Relaxed structures from a DFT study of N on Si's site at the C core of the Lomer edge dislocation in SiC (F-43m)

They can include metastable forms and reference structures, such as a clean host or a free molecule. Learned potentials proposed many of the starting structures, and made any amorphous part.

The defect in the dipole's cell (C280NSi279, charge +1), relaxed in r2SCAN:
560
Lattice="15.3561 -15.482 -1.5404 15.3562 15.482 1.5401 0 0 12.3218" pbc="T T T"
Si 15.326 -13.815 0
C 16.975 -12.724 -0.001
C 13.93 -12.643 0
Si 18.819 -9.454 -0.003
Si 15.745 -9.399 -0.001
Si 12.736 -9.32 0
Si 9.729 -9.208 0
C 20.425 -8.368 -0.004
C 14.276 -8.267 0
C 17.311 -8.309 -0.001
C 8.187 -8.197 0
C 11.27 -8.209 0
Si 6.65 -5.164 0
Si 9.724 -5.164 0
Si 12.73 -5.075 0
Si 15.722 -4.995 -0.001
Si 18.801 -4.963 -0.001
Si 21.906 -4.95 0.032
Si 25.181 -4.95 0.032
C 8.187 -4.178 0
C 5.18 -4.061 0
C 11.194 -4.06 0
C 14.159 -3.908 0
C 17.205 -3.864 0.001
C 20.328 -3.803 0.007
C 26.76 -3.803 0.007
Si 7.039 -1.042 0
Si 9.336 -1.042 0
Si 4.184 -0.679 0
Si 12.191 -0.679 0
Si 1.14 -0.581 -0.001
Si 15.235 -0.581 -0.001
Si 18.324 -0.504 -0.003
Si 28.764 -0.504 -0.003
Si 21.472 -0.306 -0.019
Si 25.616 -0.306 -0.019
C 23.543 -3.728 0.251
C 15.084 -14.901 1.541
Si 14.079 -11.559 1.542
Si 17.124 -11.634 1.541
C 18.759 -10.565 1.541
C 15.668 -10.489 1.541
C 12.679 -10.375 1.541
Si 8.187 -7.185 1.54
Si 11.27 -7.189 1.54
Si 14.282 -7.2 1.54
Si 17.313 -7.202 1.54
Si 20.404 -7.244 1.54
C 6.641 -6.178 1.54
C 9.733 -6.178 1.54
C 12.775 -6.12 1.54
C 15.782 -6.086 1.54
C 18.859 -6.087 1.54
C 21.965 -6.091 1.54
Si 8.187 -3.177 1.54
N 23.543 -3.127 1.54
Si 5.256 -3.019 1.54
Si 11.119 -3.019 1.54
Si 14.023 -2.824 1.54
Si 17.051 -2.761 1.54
Si 20.151 -2.674 1.54
Si 26.937 -2.674 1.54
C 6.774 -2.049 1.54
C 9.601 -2.049 1.54
C 3.939 -1.759 1.54
C 12.436 -1.759 1.54
C 15.438 -1.669 1.54
C 18.486 -1.603 1.54
C 28.601 -1.603 1.54
C 21.359 -1.293 1.54
C 25.729 -1.292 1.54
Si 6.237 1.432 1.54
Si 10.138 1.432 1.54
Si 3.053 1.597 1.54
Si 13.322 1.597 1.54
Si 16.405 1.667 1.54
Si 19.416 1.779 1.54
Si 27.671 1.779 1.54
Si 22.255 2.09 1.54
Si 24.833 2.09 1.54
C 8.187 2.406 1.54
C 4.782 2.654 1.539
C 11.593 2.653 1.539
C 14.756 2.757 1.54
C 17.801 2.838 1.54
C 20.698 3.049 1.54
C 26.39 3.049 1.54
C 23.544 3.325 1.54
Si 6.618 5.931 1.538
Si 9.757 5.93 1.538
Si 12.912 6.028 1.538
Si 15.986 6.082 1.54
Si 18.995 6.161 1.54
Si 22.002 6.274 1.54
C 8.187 7.096 1.537
C 11.306 7.114 1.536
C 14.42 7.173 1.539
C 17.455 7.215 1.54
C 20.461 7.273 1.54
Si 19.001 10.407 1.54
Si 12.931 10.519 1.539
Si 16.009 10.487 1.539
C 14.526 11.618 1.541
C 17.572 11.573 1.54
C 23.543 -3.728 2.83
Si 21.906 -4.95 3.049
Si 25.181 -4.95 3.048
Si 15.322 -13.816 3.083
C 16.973 -12.725 3.082
C 13.928 -12.644 3.086
Si 18.819 -9.454 3.084
Si 15.745 -9.399 3.082
Si 12.736 -9.32 3.081
Si 9.728 -9.208 3.081
C 20.425 -8.368 3.085
C 14.275 -8.267 3.081
C 17.311 -8.308 3.082
C 8.187 -8.196 3.081
C 11.27 -8.209 3.081
Si 6.65 -5.164 3.081
Si 9.724 -5.163 3.081
Si 12.73 -5.075 3.081
Si 15.722 -4.994 3.082
Si 18.801 -4.962 3.082
C 8.187 -4.178 3.081
C 5.18 -4.06 3.081
C 11.195 -4.06 3.081
C 14.159 -3.908 3.08
C 17.205 -3.864 3.079
C 20.328 -3.803 3.073
C 26.759 -3.803 3.073
Si 7.039 -1.042 3.081
Si 9.336 -1.042 3.081
Si 4.184 -0.679 3.081
Si 12.191 -0.679 3.081
Si 1.14 -0.581 3.082
Si 15.235 -0.581 3.081
Si 18.324 -0.504 3.084
Si 28.763 -0.504 3.083
Si 21.472 -0.306 3.1
Si 25.616 -0.306 3.1
C 5.9 0.376 3.081
C 10.475 0.376 3.081
C 2.806 0.515 3.081
C 13.568 0.515 3.081
C 16.647 0.581 3.082
C 19.713 0.707 3.095
C 27.374 0.707 3.094
C 22.72 1.068 3.078
C 24.368 1.068 3.078
Si 8.187 3.569 3.081
Si 4.906 3.755 3.081
Si 11.469 3.755 3.081
Si 14.607 3.848 3.081
Si 17.652 3.923 3.083
Si 20.608 4.101 3.081
Si 26.48 4.102 3.081
Si 23.544 4.29 3.081
C 6.595 4.777 3.081
C 9.779 4.777 3.081
C 12.972 4.916 3.081
C 16.063 4.993 3.081
C 19.052 5.107 3.081
C 22.013 5.269 3.081
C 25.075 5.269 3.081
Si 8.187 8.23 3.081
Si 11.327 8.238 3.081
Si 14.418 8.28 3.081
Si 17.449 8.282 3.081
Si 20.461 8.293 3.081
C 9.766 9.391 3.081
C 12.873 9.395 3.081
C 15.948 9.396 3.081
C 18.956 9.361 3.081
Si 14.68 12.721 3.081
Si 17.707 12.658 3.08
C 16.292 13.814 3.08
Si 23.544 -2.486 4.519
C 15.068 -14.907 4.62
Si 14.078 -11.56 4.625
Si 17.123 -11.634 4.623
C 18.759 -10.564 4.624
C 15.667 -10.489 4.623
C 12.678 -10.374 4.622
Si 8.187 -7.184 4.621
Si 11.271 -7.188 4.621
Si 14.283 -7.198 4.622
Si 17.318 -7.197 4.622
Si 20.423 -7.214 4.62
Si 23.544 -7.218 4.618
C 6.641 -6.178 4.621
C 9.734 -6.177 4.621
C 12.776 -6.12 4.621
C 15.785 -6.085 4.622
C 18.862 -6.08 4.622
C 21.989 -6.038 4.614
Si 8.187 -3.176 4.621
Si 5.252 -3.019 4.621
Si 11.123 -3.018 4.621
Si 14.036 -2.823 4.621
Si 17.089 -2.76 4.62
Si 20.248 -2.667 4.614
Si 26.839 -2.667 4.614
C 6.771 -2.05 4.621
C 9.603 -2.049 4.621
C 3.931 -1.76 4.621
C 12.443 -1.759 4.62
C 15.46 -1.671 4.62
C 18.554 -1.612 4.615
C 28.533 -1.612 4.615
C 21.759 -1.474 4.591
C 25.328 -1.474 4.591
Si 6.235 1.432 4.622
Si 10.139 1.432 4.622
Si 3.051 1.596 4.622
Si 13.324 1.596 4.622
Si 16.409 1.665 4.623
Si 19.419 1.777 4.631
Si 27.669 1.777 4.631
Si 22.254 2.09 4.621
Si 24.834 2.09 4.621
C 8.187 2.406 4.622
C 4.781 2.653 4.622
C 11.594 2.653 4.622
C 14.758 2.757 4.622
C 17.803 2.838 4.626
C 20.698 3.05 4.623
C 26.389 3.05 4.623
C 23.544 3.323 4.621
Si 6.618 5.931 4.623
Si 9.757 5.93 4.623
Si 12.912 6.028 4.624
Si 15.986 6.083 4.622
Si 18.995 6.161 4.622
Si 22.003 6.274 4.621
C 8.187 7.096 4.624
C 11.306 7.114 4.625
C 14.42 7.173 4.622
C 17.456 7.215 4.621
C 20.461 7.273 4.621
Si 19.001 10.407 4.621
Si 12.931 10.519 4.622
Si 16.009 10.487 4.622
C 14.526 11.618 4.62
C 17.572 11.574 4.621
Si 21.965 -4.868 6.149
Si 25.123 -4.868 6.149
C 23.544 -3.68 6.1
Si 15.314 -13.822 6.161
C 13.917 -12.653 6.161
C 16.969 -12.727 6.162
Si 15.748 -9.396 6.162
Si 18.826 -9.444 6.162
Si 12.737 -9.319 6.161
Si 9.728 -9.206 6.161
C 20.434 -8.351 6.163
C 14.277 -8.265 6.161
C 17.314 -8.304 6.162
C 8.187 -8.195 6.161
C 11.27 -8.208 6.161
Si 6.649 -5.163 6.161
Si 9.725 -5.163 6.161
Si 12.733 -5.073 6.161
Si 15.728 -4.99 6.161
Si 18.816 -4.948 6.161
C 8.187 -4.178 6.161
C 5.178 -4.06 6.161
C 11.196 -4.06 6.161
C 14.163 -3.908 6.161
C 17.213 -3.861 6.16
C 20.338 -3.788 6.156
C 26.75 -3.788 6.156
Si 7.038 -1.041 6.161
Si 9.337 -1.041 6.161
Si 4.178 -0.68 6.161
Si 12.196 -0.679 6.161
Si 1.127 -0.584 6.161
Si 15.248 -0.584 6.161
Si 18.352 -0.516 6.16
Si 28.735 -0.516 6.16
Si 21.551 -0.363 6.157
Si 25.536 -0.363 6.157
C 5.897 0.375 6.161
C 10.477 0.375 6.161
C 2.799 0.513 6.161
C 13.575 0.513 6.161
C 16.663 0.575 6.16
C 19.758 0.672 6.159
C 27.329 0.673 6.159
C 22.726 1.067 6.159
C 24.361 1.067 6.159
Si 8.187 3.571 6.163
Si 4.906 3.756 6.163
Si 11.469 3.756 6.163
Si 14.608 3.848 6.164
Si 17.654 3.922 6.165
Si 20.609 4.101 6.163
Si 26.479 4.102 6.163
Si 23.544 4.288 6.162
C 6.596 4.779 6.164
C 9.779 4.779 6.164
C 12.972 4.917 6.164
C 16.064 4.993 6.164
C 19.053 5.107 6.162
C 22.014 5.269 6.162
C 25.074 5.269 6.162
Si 11.308 8.268 6.161
Si 14.413 8.284 6.163
Si 17.447 8.284 6.162
Si 20.46 8.294 6.161
C 9.742 9.444 6.154
C 12.869 9.402 6.162
C 15.946 9.397 6.162
C 18.955 9.362 6.161
Si 14.642 12.723 6.16
Si 17.694 12.659 6.161
C 16.27 13.811 6.16
C 15.068 -14.908 7.702
Si 14.078 -11.56 7.698
Si 17.124 -11.632 7.7
C 18.762 -10.561 7.701
C 15.668 -10.488 7.699
C 12.679 -10.375 7.7
Si 8.187 -7.184 7.701
Si 11.272 -7.187 7.701
Si 14.286 -7.197 7.701
Si 17.324 -7.192 7.701
Si 20.435 -7.197 7.701
Si 23.544 -7.2 7.701
C 6.641 -6.177 7.701
C 9.734 -6.177 7.701
C 12.778 -6.119 7.701
C 15.787 -6.083 7.701
C 18.867 -6.072 7.701
C 21.993 -6.021 7.701
Si 8.187 -3.176 7.701
Si 5.251 -3.018 7.701
Si 11.123 -3.018 7.701
Si 14.039 -2.823 7.701
Si 17.093 -2.759 7.701
Si 20.252 -2.665 7.701
Si 26.835 -2.665 7.701
Si 23.544 -2.522 7.701
C 6.771 -2.05 7.701
C 9.603 -2.05 7.701
C 3.93 -1.76 7.701
C 12.445 -1.76 7.701
C 15.464 -1.672 7.701
C 18.559 -1.613 7.701
C 28.528 -1.613 7.701
C 21.772 -1.482 7.701
C 25.315 -1.482 7.701
Si 6.234 1.432 7.702
Si 10.141 1.432 7.702
Si 3.048 1.595 7.702
Si 13.327 1.595 7.702
Si 16.417 1.66 7.702
Si 19.438 1.758 7.701
Si 27.649 1.758 7.701
Si 22.254 2.084 7.701
Si 24.834 2.085 7.701
C 8.187 2.407 7.702
C 4.78 2.653 7.702
C 11.595 2.653 7.702
C 14.762 2.755 7.702
C 17.814 2.829 7.701
C 20.701 3.046 7.701
C 26.387 3.047 7.701
C 23.544 3.319 7.701
Si 6.622 5.943 7.702
Si 9.753 5.943 7.702
Si 12.905 6.038 7.702
Si 15.983 6.085 7.702
Si 18.994 6.163 7.702
Si 22.003 6.275 7.701
C 8.187 7.114 7.702
C 11.297 7.131 7.703
C 14.417 7.177 7.702
C 17.454 7.216 7.702
C 20.461 7.274 7.701
Si 18.998 10.409 7.701
Si 12.915 10.534 7.701
Si 16.003 10.492 7.701
C 14.518 11.621 7.7
C 17.568 11.574 7.701
Si 15.322 -13.816 9.239
C 16.974 -12.725 9.24
C 13.928 -12.644 9.236
Si 15.747 -9.397 9.239
Si 18.826 -9.444 9.24
Si 12.737 -9.32 9.24
Si 9.729 -9.207 9.241
C 20.434 -8.351 9.239
C 14.277 -8.266 9.24
C 17.314 -8.305 9.24
C 8.187 -8.196 9.241
C 11.27 -8.209 9.241
Si 6.649 -5.163 9.241
Si 9.725 -5.163 9.241
Si 12.733 -5.073 9.241
Si 15.728 -4.99 9.241
Si 18.816 -4.948 9.241
C 8.187 -4.178 9.241
C 5.178 -4.06 9.242
C 11.196 -4.06 9.241
C 14.163 -3.908 9.241
C 17.213 -3.861 9.242
C 20.337 -3.788 9.246
C 26.75 -3.788 9.246
Si 7.038 -1.042 9.241
Si 9.337 -1.041 9.241
Si 4.178 -0.68 9.241
Si 12.196 -0.68 9.241
Si 1.127 -0.584 9.242
Si 15.248 -0.584 9.241
Si 18.352 -0.516 9.242
Si 28.735 -0.516 9.242
Si 21.551 -0.363 9.245
Si 25.536 -0.363 9.245
C 5.897 0.375 9.242
C 10.477 0.375 9.242
C 2.8 0.513 9.242
C 13.575 0.513 9.242
C 16.663 0.574 9.242
C 19.758 0.672 9.243
C 27.329 0.673 9.243
C 22.726 1.067 9.243
C 24.361 1.067 9.243
Si 8.187 3.574 9.241
Si 4.908 3.759 9.241
Si 11.467 3.759 9.241
Si 14.607 3.849 9.24
Si 17.653 3.922 9.238
Si 20.609 4.102 9.24
Si 26.479 4.102 9.24
Si 23.544 4.288 9.24
C 6.597 4.784 9.241
C 9.778 4.784 9.241
C 12.969 4.921 9.241
C 16.063 4.993 9.24
C 19.053 5.107 9.24
C 22.013 5.269 9.24
C 25.074 5.269 9.24
Si 11.296 8.285 9.241
Si 14.407 8.289 9.241
Si 17.445 8.285 9.241
Si 20.459 8.295 9.241
C 12.864 9.409 9.241
C 15.943 9.399 9.241
C 18.953 9.363 9.241
C 9.738 9.461 9.242
Si 14.638 12.723 9.241
Si 17.692 12.659 9.241
C 16.267 13.81 9.241
Si 21.965 -4.868 9.253
Si 25.123 -4.869 9.253
C 23.544 -3.681 9.303
C 15.084 -14.901 10.78
Si 14.08 -11.559 10.779
Si 17.125 -11.633 10.779
C 18.76 -10.564 10.778
C 15.668 -10.488 10.78
C 12.679 -10.375 10.781
Si 8.187 -7.185 10.781
Si 11.271 -7.188 10.781
Si 14.283 -7.199 10.781
Si 17.318 -7.198 10.78
Si 20.423 -7.214 10.782
Si 23.544 -7.218 10.784
C 6.641 -6.178 10.781
C 9.734 -6.178 10.781
C 12.776 -6.12 10.781
C 15.785 -6.085 10.781
C 18.862 -6.08 10.78
C 21.989 -6.038 10.789
Si 8.187 -3.176 10.782
Si 5.252 -3.019 10.782
Si 11.123 -3.019 10.781
Si 14.036 -2.823 10.781
Si 17.089 -2.76 10.782
Si 20.248 -2.667 10.789
Si 26.839 -2.667 10.789
C 6.771 -2.05 10.782
C 9.603 -2.05 10.782
C 3.931 -1.76 10.782
C 12.443 -1.76 10.782
C 15.46 -1.671 10.783
C 18.554 -1.612 10.787
C 28.533 -1.612 10.787
C 21.759 -1.474 10.811
C 25.328 -1.474 10.811
Si 6.236 1.432 10.781
Si 10.139 1.432 10.781
Si 3.052 1.596 10.78
Si 13.323 1.596 10.78
Si 16.409 1.665 10.779
Si 19.419 1.777 10.771
Si 27.669 1.777 10.771
Si 22.254 2.09 10.781
Si 24.834 2.09 10.781
C 8.187 2.407 10.78
C 4.782 2.654 10.78
C 11.593 2.653 10.78
C 14.757 2.757 10.78
C 17.803 2.838 10.776
C 20.698 3.049 10.779
C 26.389 3.05 10.779
C 23.544 3.323 10.781
Si 6.622 5.943 10.781
Si 9.753 5.943 10.781
Si 12.905 6.037 10.78
Si 15.984 6.084 10.78
Si 18.994 6.162 10.781
Si 22.002 6.274 10.781
C 8.188 7.114 10.781
C 11.297 7.131 10.78
C 14.417 7.176 10.78
C 17.454 7.216 10.781
C 20.461 7.273 10.781
Si 18.998 10.408 10.782
Si 12.915 10.534 10.782
Si 16.003 10.492 10.781
C 14.518 11.621 10.783
C 17.568 11.574 10.782
Si 23.544 -2.486 10.883
C 5.9 0.376 12.321
C 10.475 0.376 12.321
C 2.806 0.515 12.321
C 13.568 0.515 12.321
C 16.647 0.581 12.32
C 19.713 0.707 12.308
C 27.374 0.707 12.308
C 22.72 1.068 12.324
C 24.368 1.068 12.324
Si 8.187 3.571 12.32
Si 4.907 3.757 12.32
Si 11.468 3.756 12.32
Si 14.606 3.848 12.32
Si 17.651 3.923 12.319
Si 20.608 4.101 12.321
Si 26.48 4.102 12.321
Si 23.544 4.29 12.321
C 6.596 4.779 12.319
C 9.778 4.779 12.319
C 12.971 4.918 12.319
C 16.063 4.993 12.32
C 19.052 5.107 12.321
C 22.013 5.269 12.321
C 25.075 5.269 12.321
Si 11.308 8.268 12.322
Si 14.413 8.284 12.32
Si 17.447 8.283 12.321
Si 20.46 8.293 12.321
C 9.742 9.444 12.329
C 12.869 9.402 12.321
C 15.946 9.396 12.321
C 18.955 9.362 12.321
Si 14.642 12.722 12.323
Si 17.694 12.658 12.322
C 16.27 13.811 12.323
